DFT results

PET-OMAD-S (machine-learned potential) predicts that CaMgTe2 (#123) has a formation energy referenced to the Fm-3m phases of CaTe and MgTe of 43.04 meV per atom.
B1WC predicts that Ca3MgTe4 (Pm-3m) (remark: doubtful: it includes the strain energy of another functional's geometry) has a formation energy referenced to the Fm-3m phases of CaTe and MgTe of 35.14 meV per atom.